LaBO3 (010) surface [Pnma], film thickness 10.2 Å by PBE+D3 (remark: doubtful: it includes the strain energy of another functional's geometry) → surface energy 1.62 J/m2
Ga3AsSb2 [Pm], Ge substituting for Ga (site 3 of 6), 1 in 12 by r2SCAN (remark: doubtful: it includes the strain energy of another functional's geometry) → substitution energy 1.04 eV
L12 ZrIr3 [Pm-3m], (111) surface, 11.5 Å film by PW91 (remark: doubtful: it includes the strain energy of another functional's geometry) → surface energy 2.35 J/m2
IrPtSi2 [Pmn21], (100) surface, 3.5 Å film by PBE → work function 4.63 eV
SnAsSe3, substitutional In impurity at the Sn site in a sheet, 1/6 substitution by PBEsol → lattice constant a 6.833 Å, height between the outermost atoms 3.567 Å, mean distance from the doped site to its 6 nearest neighbours 2.861 Å, change in area per atom -0.750 %
WHfS4 [Pmma] by r2SCAN (remark: doubtful: it includes the strain energy of another functional's geometry) → formation energy -1.11 eV/atom
Ga6PN5 [P31m] by PBEsol → Vickers hardness (empirical estimate) 13.70 GPa, longitudinal speed of sound in a polycrystal 7.028 km/s, transverse speed of sound in a polycrystal 3.987 km/s, elastic Debye temperature 567.3 K
ordered Cd0.75Zn0.25Se [Cm] by Stillinger-Weber (force field) → volume 26.4 Å³/atom
ordered Ta0.5Nb0.5N [P3m1], substitutional Mo impurity at the Ta site (site 3 of 3), 11.1% Mo doping by r2SCAN → density of states within about 0.4 eV of the Fermi level 0.145 states/eV per atom
BaZn2P2 [I4/mmm], As substituting for P, 1 in 10 by r2SCAN → lattice constant a 4.013 Å, lattice constant c 13.32 Å, mean distance from the doped site to its 4 nearest neighbours 2.548 Å, change in volume per atom 0.831 %
HfSn3Zr4S16 [C2/m] by PBE+D3(BJ) → energy of mixing from HfZrS4 and SnZrS4 in the P2/m structure 7.078 meV/atom
MgTiO3 [C2/m] by PBE → static dielectric constant 10.3 [measured: MgTiO3 (R-3): static permittivity 16 (ceramic, at 1 MHz)]
Sn2PbS3 (10-10) surface [P-3m1], film thickness 14.5 Å by optB86b-vdW (remark: doubtful: it includes the strain energy of another functional's geometry) → surface energy 0.51 J/m2
InAlSb2 [R3m], (11-20) surface, 6.7 Å film by PBEsol → electron affinity 4.56 eV
WTe2, neutral Te-on-W antisite defect in a sheet, 36-site supercell by HSE06 → ionization potential 4.76 eV
ordered Sn0.5GeSi1.5N4 [Pm] by PBEsol → shear modulus (Hill average) 79.61 GPa, Young's modulus (Hill average) 204.2 GPa
WSSe, substitutional P impurity at the S site in a sheet, 1/12 substitution by PBEsol (remark: doubtful) → substitution energy 1.96 eV
NbP [I41md], neutral Nb vacancy, niobium-rich, 36 atoms/cell by SevenNet-0 (machine-learned potential) → formation energy 2.22 eV
MnP-type RuP (100) surface, film thickness 5.5 Å by PBE → work function 4.82 eV
TaWCN [Cm] by PBE → density of states within about 0.4 eV of the Fermi level 0.107 states/eV per atom, energy of mixing from TaWN2 and TaWC2 in the Pmm2 structure -178.4 meV/atom
Na2Li2TeSe [R3m], (11-20) surface, 4.7 Å film by HSE06@PBE → electron affinity 1.84 eV
ZrTa2C3 [Pmmm], neutral C vacancy (site 4 of 4), 24-atom cell, from the pure elements by r2SCAN (remark: doubtful: it includes the strain energy of another functional's geometry) → formation energy 0.55 eV
Al3AsSb2 [P3m1], neutral Al interstitial, 36-atom host supercell, chemical potentials taken from the elemental phases by PBEsol (remark: doubtful) → formation energy 1.89 eV
CaCdI4 [P2/m], two-dimensional crystal, 3-layer slab by PBE+D3 → hole mass (harmonic mean over directions) 0.804 m_e
In2GaAlSbAs3 [Cm] by PBEsol → mean distance from Sb to its 4 nearest neighbours 2.702 Å, mean distance from As to its 4 nearest neighbours 2.566 Å
V2CN (110) surface [P4/mmm], film thickness 6.2 Å by LDA → density of states within about 0.2 eV of the Fermi level 0.831 states/eV per atom
NbSi2, (0001)-oriented film, around 9 Å in thickness by r2SCAN → density of states within about 0.2 eV of the Fermi level 0.709 states/eV per atom
ε-GaTe [P-6m2], sheet, 1 layer by rev-vdW-DF2 → cleavage energy 0.23 J/m2
WMoN2 [P63/mmc] by PBE → density of states within about 0.4 eV of the Fermi level 0.402 states/eV per atom
ZrTe2 [P-3m1], neutral Zr vacancy, 27-atom supercell at +1% (0001) epitaxial strain by PBE+D3(BJ) → mean outward shift of the defect site's first shell of neighbours -0.108 Å, largest shift of a host atom 1.032 Å
rhombohedral LiNbO3 (11-20) surface [R3c], film thickness 10.3 Å by r2SCAN+rVV10 → electron affinity 3.69 eV [measured: LiNbO3 (R3c): electron affinity 1.5 eV]
Sc2VN3, (10-10) film, about 8 Å thick ({211} on the underlying cubic axes) by PBE → work function 2.96 eV